DFT results

When InGaBiCl in P3m1 (on the lattice of InGaSbCl) is calculated with r2SCAN, the density of electronic states g(E) within roughly 0.2 eV on either side of the Fermi level is 0.314 states/eV per atom.
When In4SbBi3 in Amm2 (-0.8% uniaxial strain along [010]) is calculated with PBEsol, the density of electronic states g(E) within roughly 0.2 eV on either side of the Fermi level is 0.280 states/eV per atom, the E_strain is 0.186 meV/atom and the stress along the uniaxial loading direction (positive for tension) is -0.189 GPa.
We ran PW91 on AlCuTi₂ in P4/mmm, tetragonal and found that its density of electronic states g(E) within roughly 0.2 eV on either side of the Fermi level is 1.143 states/eV per atom and its ⟨vF⟩ is 3.015 10⁵ m/s.
We ran PBE on hexagonal MoP (+2% biaxial strain in the (10-10) plane, other dimensions held) and found that its density of electronic states g(E) within roughly 0.2 eV on either side of the Fermi level is 0.423 states/eV per atom, its ⟨vF⟩ is 5.795 10⁵ m/s, its E_strain is 18.86 meV/atom and its mean biaxial stress (tension positive) is 10.18 GPa.